Computed values

| Crystal | Space group | Case | Functional | Result |
|---|---|---|---|---|
| orthorhombic ordered Na0.5Li0.5O4Cl(010) surface | Amm2, No. 38 | 3.4 Å thin film | GGA-PBE | avg. NN distance rNN 1.594 Å; slab thickness between the outermost nuclei 2.389 Å; min. internuclear distance 1.437 Å |
| orthorhombic WIrO4(010) surface | Cmmm, No. 65 | 9.9 Å thin film | LDA | avg. NN distance rNN 1.948 Å; slab thickness between the outermost nuclei 9.055 Å; min. internuclear distance 1.908 Å |
| tetragonal MgPbO2 | P4mm, No. 99 | atomically thin sheet, layer number N = 1 | rev-vdW-DF2 | avg. NN distance rNN 2.094 Å; height difference Δz between the highest and lowest atoms 1.581 Å; a-axis length 3.967 Å |
| hexagonal AuAg3(0001) surface | P63/mmc, No. 194 | 9.6 Å thin film | GGA-PBE | avg. NN distance rNN 2.919 Å; slab thickness between the outermost nuclei 7.174 Å; min. internuclear distance 2.915 Å |
| orthorhombic TaWSi4(010) surface | Cmmm, No. 65 | 15.9 Å thin film | GGA-PBEsol | avg. NN distance rNN 2.575 Å; slab thickness between the outermost nuclei 14.32 Å; min. internuclear distance 2.525 Å |
| rock-salt ScSb | Fm-3m | (001) surface, 11.8 Å film | GGA-PBE | avg. NN distance rNN 2.900 Å; slab thickness between the outermost nuclei 9.123 Å; min. internuclear distance 2.850 Å |
| tetragonal YNi2Ge2(100) surface | I4/mmm, No. 139 | 4.1 Å thin film | GGA-PBE | avg. NN distance rNN 2.398 Å; slab thickness between the outermost nuclei 2.743 Å; min. internuclear distance 2.329 Å |
| orthorhombic TiTaW2(010) surface | Cmm2, No. 35 | 9.2 Å thin film | GGA-PBE | avg. NN distance rNN 2.722 Å; slab thickness between the outermost nuclei 6.930 Å; min. internuclear distance 2.699 Å |
| rock-salt YN | Fm-3m | (110) surface, 6.9 Å film | r²SCAN | avg. NN distance rNN 2.232 Å; slab thickness between the outermost nuclei 4.972 Å; min. internuclear distance 2.224 Å |
| orthorhombic ordered Ge0.5Si0.5O2(110) surface | C2221, No. 20 | 14.9 Å thin film | r²SCAN | avg. NN distance rNN 1.638 Å; slab thickness between the outermost nuclei 13.90 Å; min. internuclear distance 1.593 Å |
| dhcp Co | P63/mmc | (0001) surface, 9.9 Å film | GGA-PBEsol | avg. NN distance rNN 2.427 Å; slab thickness between the outermost nuclei 7.938 Å; min. internuclear distance 2.418 Å |
| orthorhombic In2AlSb2As(010) surface | Imm2, No. 44 | 6.6 Å thin film | GGA-PBEsol | avg. NN distance rNN 2.665 Å; slab thickness between the outermost nuclei 4.854 Å; min. internuclear distance 2.602 Å |